Simulation summary

According to r2SCAN+rVV10, BaSeS3 (P21/m) has a bulk modulus of 28 GPa.
According to DFT-r2SCAN, the 193Ir Mössbauer resonance in Ca$_2$CoIr$_3$Ge$_4$ (No. 115) has a mean isomer shift against Ir metal of 0.66 mm/s.
According to DFT-r2SCAN, HfTiZnAl (No. 99) has a site moments (Hf) of 0.06 μB and a site moments (Ti) of 0.77 μB.
At the r2SCAN shifted to the HSE06 gap level, Cs$_4$CdF$_6$ (No. 167) shows a refractive index at long wavelengths of 1.53, an electronic permittivity of 2.34, a refractive index at 589 nm of 1.54, a birefringence at long wavelengths of 0.001, a birefringence at 589 nm of 0.002 and a Abbe number of 75.